First-principles data

1. SrLaGa3O7 (Cmm2, orthorhombic): r2SCAN magnetic moment per atom 0.00 μB/atom
2. Ti7Cd3C4 (R-3m): r2SCAN magnetic moment per atom 0.00 μB/atom
3. Bi4S5 (I4/m, tetragonal): r2SCAN+rVV10 magnetic moment per atom 0.00 μB/atom
4. spinel MnRh2O4: HSE06 magnetic moment per atom 0.00 μB/atom